Cu (copper) (space group Fm3̄m), Co solute atom at the (100) surface, one terrace-adsorbed Co atom per 7.6 Å of ledge, on an unreconstructed vicinal (9 1̄ 1) face with ledges along [011] and terraces 11.4 Å across by DFT-PBEsol -> local magnetic moment on Co 1.8 μB
HfB2 (space group P6/mmm), added Co atom, having taken the site of one B, which it pushed off by DFT-r2SCAN -> local magnetic moment on Co 0 μB, relaxation volume 21.2 Å3, nearest Co–B separation 1.92 Å
ZrN (space group Fm-3m), Co on Zr's site at the coherent twin boundary through the cations on (111) by DFT-r2SCAN -> magnetic moment of the cobalt atom on the lattice site closest to the fault 1.44 μB, local magnetic moment on Co in the bulk-like region away from the fault 1.99 μB